Calculated properties

- hexagonal La2O3 (P-3m1), Sr on La's site, in its lowest form at each charge: DD-r2SCAN (remark: not checked against measurements) lowest principal value of the elastic dipole (positive if it expands the crystal) (charge -1, Fermi level at the valence band top) 0.5 eV, middle principal value of the elastic dipole (positive if it expands the crystal) (charge -1, Fermi level at the valence band top) 2.7 eV, highest principal value of the elastic dipole (positive if it expands the crystal) (charge -1, Fermi level at the valence band top) 2.7 eV
- 4H-SiC, Si-site B (B_Si), global-minimum configuration found for each charge state: HSEsol (remark: not checked against measurements) lowest principal value of the elastic dipole (positive if it expands the crystal) (charge -1, Fermi level at the valence band top) -10.7 eV, middle principal value of the elastic dipole (positive if it expands the crystal) (charge -1, Fermi level at the valence band top) -10.7 eV, highest principal value of the elastic dipole (positive if it expands the crystal) (charge -1, Fermi level at the valence band top) -6.1 eV